Calculated properties

At the r2SCAN level, the (103) surface plane of YTiGe (space group I4/mmm, no. 139) (outermost layer half a layer of Ti, subsurface Ge) shows a Ti surface-atom displacement along the outward normal, referenced to the slab center of -0.19 angstrom.
According to r²SCAN+rVV10, AgPSe4 (space group C2/c, no. 15) has an energy of exfoliation of 13.8 meV/Å², an E_exfoliation of 43 meV atom⁻¹, an exfoliation energy from a more stable stacking of 15.3 meV/Å², an IE (monolayer) of 5.80 eV and a monolayer electron affinity χ of 4.81 eV.
According to r2SCAN, the (100) surface plane of La2Pd3AlSi4 (space group P-4m2, no. 115) (outermost layer LaPd2Si2, subsurface LaPdAlSi2 and, on the other side, outermost layer LaPdAlSi2, subsurface LaPd2Si2) has an average surface formation energy of 1.28 J m-2 and an average isotropic surface stress (positive = tensile) of 2.4 N/m.
According to r²SCAN with HSE06 band edges, Al on Hf's site in K2HfH6 (space group P-62m) has a full width at half maximum of the emission band at room temperature for hole capture at charge -1 of 0.71 eV.
At the HSE06 level, the (101) surface plane of BaAgSF (space group P4/nmm, no. 129) (outermost layer S, subsurface AgF, from the bulk band edges) shows an IP of 5.50 eV.
At the r2SCAN level, the (01-11) surface plane of Sr3RhTi2O9 (space group P-3m1, no. 164) (outermost layer RhTi2O6, subsurface Sr3O3) shows a vacuum work function of 5.44 eV.
According to r²SCAN with HSE06 band edges, interstitial O in Ba2Y2O5 (space group C2/m, no. 12) (remark: further charges may be stable) has an emission FWHM at room temperature for electron capture in charge state -1 of 0.78 eV.
At the r2SCAN level, the (001) surface of WO3 (space group P21/c) (ending in O over WO2, from the bulk band edges) shows an IP of 8.30 eV.